When LaRuGe (space group P63/mmc) is calculated with PBEsol, the near-Fermi-level density of states (DOS, window half-width ≈ 0.2 eV) is 0.747 states/eV per atom, the free-carrier plasma energy averaged over all directions is 3.910 eV, the in-plane Drude plasma frequency is 4.121 eV, the intraband plasma frequency ω$_{p}$ (E ∥ c) is 3.448 eV, the ⟨ρλ⟩ (orientational average) is 15.89 10⁻¹⁶ Ω m² and the product of resistivity and electron mean free path in the ab plane is 15.07 10⁻¹⁶ Ω m². We ran HSE06 on rhombohedral Te (tellurium) (space group R$\bar{3}$) (at 0.5 GPa) and found that its theoretical minimum vertical band gap is 1.328 eV. Experiment gives Te (P3121) at ambient pressure a band gap of 0.34 eV (crystalline Te). We ran HSE06 on Al2PAs (space group P-4m2) and found that its theoretical minimum vertical band gap is 2.160 eV. We ran PBEsol on Mg2Bi2S4BrCl (space group Cm) and found that its min. optical phonon freq. at Γ (imag. as negative) is 40.20 cm^-1, its ⟨ε$_{∞}$⟩ is 7.237 and its mean long-wavelength refractive index is 2.690. When orthorhombic CsRbAgSb (space group Ama2) (+3% biaxial strain in the (001) plane) is calculated with PET-OMAD-S (machine-learned potential), the total energy per atom referenced to zero strain is 7.607 meV atom⁻¹ and the mean in-plane normal stress in the tension-positive convention is 0.977 GPa. We ran DD-r2SCANH on trigonal AgTlGeF$_{6}$ (space group P312) (-4.5% biaxial strain in the (0001) plane) and found that its theoretical minimum vertical band gap is 7.796 eV. We ran r2SCAN+SOC on hexagonal ScTa$_{3}$Zr$_{2}$ (space group P$\bar{6}$2m) and found that its near-Fermi-level density of states (DOS, window half-width ≈ 0.2 eV) is 1.245 states/eV per atom. When Ta3SnPb2Se6 (space group P-62m) is calculated with PBEsol, the formation energy per atom is -0.68 eV atom⁻¹. We ran WC on C40 niobium disilicide (space group P6$_{4}$22) and found that its near-Fermi-level density of states (DOS, window half-width ≈ 0.2 eV) is 0.376 states/eV per atom. When trigonal ordered GaSb$_{0.75}$As$_{0.25}$ (space group P3m1) is calculated with r2SCAN, the theoretical electronic band gap is 0.00 eV. In experiments on GaSb0.75As0.25 (alloy, F-43m), the band gap is 0.68 eV (polycrystal, 300 K, optical). When cubic Ti$_{6}$ZnSn (space group Pm$\bar{3}$) is calculated with PBEsol, the min. optical phonon freq. at Γ (imag. as negative) is 120.8 cm^-1, the electron-phonon coupling parameter is 0.561 and the 300 K electron mean free path is 2.181 nm. When hexagonal ordered Ba$_{0.5}$Sr$_{0.5}$Zn$_{2}$ (space group P6/mmm) (on the lattice of BaSrAu4) is calculated with SCAN, the near-Fermi-level density of states (DOS, window half-width ≈ 0.2 eV) is 0.855 states/eV per atom.